Computed values

According to r²SCAN+rVV10//rev-vdW-DF2, Ru(CH2CHCHCH2)(CO)2* → Ru(CO)2* + CH2CHCHCH2* on Ru(0001) (remark: this method puts whole depositions too far uphill) has a ΔE_rxn (species adsorbed separately) of -0.52 eV.

At the RPBE//rev-vdW-DF2 level, the reaction Ni(CH3N(CH2)CH2CH(CH3)O)(dmap)* → Ni(dmap)* + CH3N(CH2)CH2CH(CH3)O* on Ni-terminated δ-Ni2Si(100) (axes b < a < c) (dmap: 1-dimethylamino-2-propoxide) (remark: this method puts whole depositions too far uphill) shows a ΔE_rxn (species adsorbed separately) of -1.38 eV.

At the HSE06-D3(BJ)//r²SCAN+rVV10 level, the etch step (*Si)SiCl3 + *Si-Cl → *Si-*Si + SiCl4(g), where the two that stay were already bonded before the step (SiCl4 leaving, with a neighbour's Cl; once the site has reacted with 2 HCl) on Si(100)-(2×1), with one Cl on each dimer atom (1.18 nm² cell) (remark: not checked against measurements; includes the strain of a crowded layer) shows a ΔE_rxn (to adsorbed products) of 0.82 eV.

According to rev-vdW-DF2, the reaction cyclo[CCHCHCHCH]* → CHCHCHCHC* on Si-terminated C54-TiSi2(111) (remark: not checked against measurements; the surface itself rearranges) has a ΔE_rxn (species adsorbed separately) of 0.01 eV.

At the r²SCAN+rVV10//rev-vdW-DF2 level, the reaction Ni(acac)* → Ni* + acac* on Ni/Si-terminated NiSi(111) (acac: acetylacetonate) (remark: this method puts whole depositions too far uphill) shows a ΔE_rxn (species adsorbed separately) of -0.41 eV.

According to RPBE//rev-vdW-DF2, bond cleavage in TaNBr3* yielding TaNBr2* + Br* on ε-TaN(10-11) terminated by N atoms (remark: this method puts whole depositions too far uphill) has a ΔE_rxn (species adsorbed separately) of -0.63 eV.

According to r²SCAN+rVV10//rev-vdW-DF2, the reaction Al(CH3CH(CH2)CH3)2(CH2CHCH2)* → Al(CH3CH(CH2)CH3)(CH2CHCH2)* + CH3CH(CH2)CH3* on Al/Rh-terminated RhAl(110) (remark: this method puts whole depositions too far uphill; a bond is so stretched that an adsorbate may be little more than its pieces) has a ΔE_rxn (species adsorbed separately) of -0.03 eV.

At the r²SCAN+rVV10 level, the reaction MoO2Cl2 → MoO2Cl* + Cl* at a full inhibitor layer of butanal (bound by butanal → C4H7O* + ½ H2; 5.9 per nm²) on bare Mo(110) (1.54 nm² cell) (remark: not checked against measurements; the inhibitors move aside, over an unknown barrier) shows an energy change of reaction from isolated reactants to adsorbed products of 0.49 eV.

At the HSE06-D3(BJ)//r²SCAN+rVV10 level, the reaction SiH3* → SiH2* + H* (decomposition of an adsorbed fragment; the group's H moves to a surface Si atom that is three or more bonds from its site, and its Si atom bonds to a surface Ge atom that is two bonds from its site) at the two atoms of one dimer (Si-SiH3 and Si-H) on otherwise clean Si(001)-2×1 with one Ge atom occupying the closest equivalent top site that is not bonded to the site (2.36 nm² slab cell) (remark: not checked against measurements) shows a reaction energy of -0.31 eV and a reaction energy for forming the product at the most favorable site found of -0.84 eV.

At the RPBE//rev-vdW-DF2 level, COOH* → CO* + OH* on Ir(211) (remark: not checked against measurements) shows a ΔE_rxn (species adsorbed separately) of -1.04 eV.

At the rev-vdW-DF2//r²SCAN+rVV10 level, the reaction C4H11O2Si* + H* → C4H10 + H2O2Si* at a full inhibitor layer of butyltrihydroxysilane (bound by Si(nBu)(OH)3 + H* → SiC4H11O2* + H2O; 2.8 per nm²) on amorphous SiO2 with 4.1 OH per nm² (1.45 nm² cell) (remark: r2SCAN+rVV10 missed its lab check on layers' densities and losses; one patch of a glass that a learned potential made; the slab has a lower form) shows a reaction energy to the adsorbed products of -0.87 eV, an energy of reaction to the separated products of -0.50 eV and a desorption energy E_des of the gas-phase product of 0.37 eV.

According to rev-vdW-DF2, NCH2CH2N* → NCH2CHN* + H* on Al/Ni-terminated NiAl(110) (remark: not checked against measurements) has a ΔE_rxn (species adsorbed separately) of 0.36 eV.